| compound | case | theory | remark | result |
|---|---|---|---|---|
| single-silanol-terminated (101) surface of α-cristobalite SiO2 with a hydroxyl density of 4.9 nm⁻² | etch step (*O)2ZrF2 + HCl(g) → (*O)ZrClF2···*OH (HCl adding across the Zr-O back bond; once the site has reacted with 1 HF; Zr in place of the reacting Si atom; the site also has a dative bond to *OH), cell area 1.63 nm² | r2SCAN+rVV10 | this method missed its lab check on barriers | activation barrier (from the adsorbed state) 0.19 eV; transition-state energy (relative to the separated reactants) -0.27 eV; reverse barrier 0.33 eV; overall barrier (largest rise from any state to a later one) 0.19 eV |
| otherwise Cl-terminated Si(001)-(2×1) | reaction PH2C(CH3)3(g) → PHC(CH3)3* + H* (dissociative adsorption) at the two atoms of one dimer (bare Si and bare Si), 2.36 nm² supercell | r2SCAN+rVV10 | this method missed its lab check on barriers | activation barrier (from the adsorbed state) 0.89 eV; transition-state energy (relative to the separated reactants) -1.17 eV; reverse barrier 1.23 eV |